Simulation summary

Within HSE06, tetragonal Al$_{2}$InMg$_{9}$ in P4/mmm is found to have a density of states within about 0.4 eV of the Fermi level of 0.347 states/eV per atom.
Fe6Al3VSi2 in Cmmm (+1.6% uniaxial strain along [001]) was studied in HISS, where its density of states within about 0.4 eV of the Fermi level equals 0.273 states/eV per atom, its energy relative to the unstrained cell equals 3.626 meV/atom and its uniaxial stress, positive in tension equals 6.621 GPa.
Within HSE06, Ni6In5Sn in R32 (+2.25% shear strain between [0001] and [1-100]) is found to have a density of states within about 0.4 eV of the Fermi level of 0.348 states/eV per atom, an energy relative to the unstrained cell of 1.357 meV/atom and a shear stress of 1.131 GPa.
Within SG4, orthorhombic Ag$_{2}$Cu$_{2}$LaLuZn$_{6}$ in Imm2 is found to have a density of states within about 0.4 eV of the Fermi level of 0.460 states/eV per atom.